Within r2SCAN shifted to the HSE06 gap, monoclinic LaLi3Pu2S6 (No. 12) is found to have a RI (long-wavelength limit) of 2.32, an ε∞ of 5.36, a real refractive index (589 nm) of 2.46, a birefringence in the long-wavelength limit of 0.204, a birefringence (λ = 589 nm) of 0.284 and a photon energy at which the direct absorption coefficient reaches 1 μm⁻¹ of 2.54 eV.
Cs2NaBP2 (C2/m) was studied in r2SCAN+rVV10 shifted to the HSE06 gap, where its RI (long-wavelength limit) equals 2.22, its ε∞ equals 4.94, its real refractive index (589 nm) equals 2.49, its birefringence in the long-wavelength limit equals 0.317, its birefringence (λ = 589 nm) equals 0.541 and its photon energy at which the direct absorption coefficient reaches 1 μm⁻¹ equals 2.65 eV.
Within r2SCAN+rVV10 shifted to the HSE06 gap, monoclinic AgAtCl2 (No. 12) is found to have a RI (long-wavelength limit) of 2.31, an ε∞ of 5.32, a real refractive index (589 nm) of 2.55, a birefringence in the long-wavelength limit of 0.797, a birefringence (λ = 589 nm) of 1.116 and a photon energy at which the direct absorption coefficient reaches 1 μm⁻¹ of 1.56 eV.
trigonal CaCdF6Sn (No. 149) was studied in r2SCAN shifted to the HSE06 gap, where its RI (long-wavelength limit) equals 1.64, its ε∞ equals 2.70, its real refractive index (589 nm) equals 1.68, its birefringence in the long-wavelength limit equals 0.018, its birefringence (λ = 589 nm) equals 0.014 and its νd equals 26.
tetragonal LiO2RbZn (No. 119) was studied in r2SCAN shifted to the HSE06 gap, where its RI (long-wavelength limit) equals 1.76, its ε∞ equals 3.09, its real refractive index (589 nm) equals 1.79, its birefringence in the long-wavelength limit equals 0.034, its birefringence (λ = 589 nm) equals 0.037 and its νd equals 31.
Within r2SCAN shifted to the HSE06 gap, monoclinic LaN4Y3 (No. 13) is found to have a RI (long-wavelength limit) of 2.98, an ε∞ of 8.87, a real refractive index (589 nm) of 2.84, a birefringence in the long-wavelength limit of 0.035, a birefringence (λ = 589 nm) of 0.061 and a photon energy at which the direct absorption coefficient reaches 1 μm⁻¹ of 1.14 eV.
Within r2SCAN shifted to the HSE06 gap, rhombohedral F4SeY2 (No. 166) is found to have a RI (long-wavelength limit) of 2.04, an ε∞ of 4.14, a real refractive index (589 nm) of 2.10, a birefringence in the long-wavelength limit of 0.005, a birefringence (λ = 589 nm) of 0.001 and a νd of 23.
Within r2SCAN+rVV10 shifted to the HSE06 gap, monoclinic AuGeTe3Y (No. 11) is found to have a RI (long-wavelength limit) of 3.84, an ε∞ of 14.8, a real refractive index (589 nm) of 4.87, a birefringence in the long-wavelength limit of 0.687, a birefringence (λ = 589 nm) of 1.083 and a photon energy at which the direct absorption coefficient reaches 1 μm⁻¹ of 1.07 eV.
Within r2SCAN+rVV10 shifted to the HSE06 gap, ZnIn2Cl2F2 (C2/m) is found to have a RI (long-wavelength limit) of 2.19, an ε∞ of 4.78, a real refractive index (589 nm) of 2.43, a birefringence in the long-wavelength limit of 0.316, a birefringence (λ = 589 nm) of 0.555 and a photon energy at which the direct absorption coefficient reaches 1 μm⁻¹ of 2.22 eV.
trigonal Sc2CHF (No. 156) was studied in r2SCAN shifted to the HSE06 gap, where its RI (long-wavelength limit) equals 2.76, its ε∞ equals 7.62, its real refractive index (589 nm) equals 3.38, its birefringence in the long-wavelength limit equals 0.256, its birefringence (λ = 589 nm) equals 0.716 and its photon energy at which the direct absorption coefficient reaches 1 μm⁻¹ equals 2.31 eV.
Within r2SCAN+rVV10 shifted to the HSE06 gap, triclinic F8H2LiPd (No. 2) is found to have a RI (long-wavelength limit) of 2.10, an ε∞ of 4.42, a real refractive index (589 nm) of 1.69, a birefringence in the long-wavelength limit of 0.700, a birefringence (λ = 589 nm) of 1.939 and a photon energy at which the direct absorption coefficient reaches 1 μm⁻¹ of 1.70 eV.
SrBi4Ti4O15 (Cmc21) was studied in r2SCAN shifted to the HSE06 gap, where its RI (long-wavelength limit) equals 2.33, its ε∞ equals 5.42, its real refractive index (589 nm) equals 2.41, its birefringence in the long-wavelength limit equals 0.056, its birefringence (λ = 589 nm) equals 0.067 and its νd equals 23.
Within r2SCAN shifted to the HSE06 gap, monoclinic Cs2O7S2 (No. 15) is found to have a RI (long-wavelength limit) of 1.55, an ε∞ of 2.39, a real refractive index (589 nm) of 1.56, a birefringence in the long-wavelength limit of 0.005, a birefringence (λ = 589 nm) of 0.005 and a νd of 76.
Within r2SCAN+rVV10 shifted to the HSE06 gap, RbBeGaBr4 (P21/m) is found to have a RI (long-wavelength limit) of 1.92, an ε∞ of 3.70, a real refractive index (589 nm) of 1.98, a birefringence in the long-wavelength limit of 0.064, a birefringence (λ = 589 nm) of 0.077 and a νd of 22.
Within r2SCAN+U shifted to the HSE06 gap, monoclinic Co3O14P4Pb (No. 14) is found to have a RI (long-wavelength limit) of 1.77, an ε∞ of 3.12, a real refractive index (589 nm) of 1.79, a birefringence in the long-wavelength limit of 0.028, a birefringence (λ = 589 nm) of 0.030 and a νd of 52.
Within r2SCAN+rVV10 shifted to the HSE06 gap, monoclinic C16H20O (No. 4) is found to have a RI (long-wavelength limit) of 1.71, an ε∞ of 2.91, a real refractive index (589 nm) of 1.74, a birefringence in the long-wavelength limit of 0.055, a birefringence (λ = 589 nm) of 0.063 and a νd of 31.
triclinic C30H44P2PtS2 (No. 2) was studied in r2SCAN+rVV10 shifted to the HSE06 gap, where its RI (long-wavelength limit) equals 1.84, its ε∞ equals 3.39, its real refractive index (589 nm) equals 1.92, its birefringence in the long-wavelength limit equals 0.417, its birefringence (λ = 589 nm) equals 0.543 and its νd equals 13.
orthorhombic Se2SrTe (No. 36) was studied in r2SCAN+rVV10 shifted to the HSE06 gap, where its RI (long-wavelength limit) equals 2.94, its ε∞ equals 8.64, its real refractive index (589 nm) equals 3.27, its birefringence in the long-wavelength limit equals 0.726, its birefringence (λ = 589 nm) equals 0.922 and its photon energy at which the direct absorption coefficient reaches 1 μm⁻¹ equals 0.98 eV.
cubic K4Np3O12Sc (No. 229) was studied in r2SCAN shifted to the HSE06 gap, where its RI (long-wavelength limit) equals 2.10, its ε∞ equals 4.41, its real refractive index (589 nm) equals 2.21, its photon energy at which the direct absorption coefficient reaches 1 μm⁻¹ equals 2.70 eV, its calculated onset–gap separation (E_onset − E_gap) equals 0.22 eV and its photon energy at which the direct absorption coefficient reaches 10 μm⁻¹ equals 2.89 eV.
Cs2B2S3O13 (P21/c) was studied in r2SCAN shifted to the HSE06 gap, where its RI (long-wavelength limit) equals 1.56, its ε∞ equals 2.43, its real refractive index (589 nm) equals 1.57, its birefringence in the long-wavelength limit equals 0.011, its birefringence (λ = 589 nm) equals 0.012 and its νd equals 86.
Within r2SCAN+rVV10 shifted to the HSE06 gap, monoclinic Br6GaU (No. 12) is found to have a RI (long-wavelength limit) of 2.34, an ε∞ of 5.49, a real refractive index (589 nm) of 1.90, a birefringence in the long-wavelength limit of 0.490, a birefringence (λ = 589 nm) of 1.062 and a photon energy at which the direct absorption coefficient reaches 1 μm⁻¹ of 1.56 eV.
Within r2SCAN shifted to the HSE06 gap, orthorhombic Ac2HN3Ti (No. 71) is found to have a RI (long-wavelength limit) of 3.09, an ε∞ of 9.56, a real refractive index (589 nm) of 3.61, a birefringence in the long-wavelength limit of 0.515, a birefringence (λ = 589 nm) of 0.932 and a photon energy at which the direct absorption coefficient reaches 1 μm⁻¹ of 0.87 eV.
CaTcF6 (R-3) was studied in r2SCAN shifted to the HSE06 gap, where its RI (long-wavelength limit) equals 1.50, its ε∞ equals 2.24, its real refractive index (589 nm) equals 1.51, its birefringence in the long-wavelength limit equals 0.008, its birefringence (λ = 589 nm) equals 0.008 and its νd equals 57.
tetragonal Cl4OPu (No. 87) was studied in r2SCAN+rVV10 shifted to the HSE06 gap, where its RI (long-wavelength limit) equals 2.33, its ε∞ equals 5.43, its real refractive index (589 nm) equals 2.92, its birefringence in the long-wavelength limit equals 0.245, its birefringence (λ = 589 nm) equals 0.695 and its photon energy at which the direct absorption coefficient reaches 1 μm⁻¹ equals 1.79 eV.
monoclinic C5H8F4N2O (No. 15) was studied in r2SCAN+rVV10 shifted to the HSE06 gap, where its RI (long-wavelength limit) equals 1.56, its ε∞ equals 2.45, its real refractive index (589 nm) equals 1.58, its birefringence in the long-wavelength limit equals 0.050, its birefringence (λ = 589 nm) equals 0.052 and its νd equals 76.
Within r2SCAN+rVV10 shifted to the HSE06 gap, orthorhombic K2P3 (No. 69) is found to have a RI (long-wavelength limit) of 2.51, an ε∞ of 6.32, a real refractive index (589 nm) of 3.27, a birefringence in the long-wavelength limit of 0.745, a birefringence (λ = 589 nm) of 1.875 and a photon energy at which the direct absorption coefficient reaches 1 μm⁻¹ of 1.69 eV.
Within r2SCAN shifted to the HSE06 gap, K3GaF6 (R-3) is found to have a RI (long-wavelength limit) of 1.40, an ε∞ of 1.96, a real refractive index (589 nm) of 1.40, a birefringence in the long-wavelength limit of 0.002, a birefringence (λ = 589 nm) of 0.002 and a νd of 110.
orthorhombic Cs3NaSi4 (No. 63) was studied in r2SCAN shifted to the HSE06 gap, where its RI (long-wavelength limit) equals 2.65, its ε∞ equals 7.02, its real refractive index (589 nm) equals 3.26, its birefringence in the long-wavelength limit equals 0.063, its birefringence (λ = 589 nm) equals 0.183 and its photon energy at which the direct absorption coefficient reaches 1 μm⁻¹ equals 2.13 eV.
triclinic C13H10Cl2O3 (No. 2) was studied in r2SCAN+rVV10 shifted to the HSE06 gap, where its RI (long-wavelength limit) equals 1.80, its ε∞ equals 3.24, its real refractive index (589 nm) equals 1.86, its birefringence in the long-wavelength limit equals 0.380, its birefringence (λ = 589 nm) equals 0.456 and its νd equals 17.
Within r2SCAN+rVV10 shifted to the HSE06 gap, RbTbZnTe3 (Cmcm) is found to have a RI (long-wavelength limit) of 2.56, an ε∞ of 6.55, a real refractive index (589 nm) of 2.86, a birefringence in the long-wavelength limit of 0.168, a birefringence (λ = 589 nm) of 0.344 and a photon energy at which the direct absorption coefficient reaches 1 μm⁻¹ of 2.25 eV.
Within r2SCAN shifted to the HSE06 gap, TlCuHfSe3 (Cmcm) is found to have a RI (long-wavelength limit) of 3.10, an ε∞ of 9.64, a real refractive index (589 nm) of 3.51, a birefringence in the long-wavelength limit of 0.276, a birefringence (λ = 589 nm) of 0.576 and a photon energy at which the direct absorption coefficient reaches 1 μm⁻¹ of 1.36 eV.
Within r2SCAN+U shifted to the HSE06 gap, monoclinic FeMnO12P4 (No. 15) is found to have a RI (long-wavelength limit) of 1.64, an ε∞ of 2.68, a real refractive index (589 nm) of 1.65, a birefringence in the long-wavelength limit of 0.028, a birefringence (λ = 589 nm) of 0.029 and a νd of 65.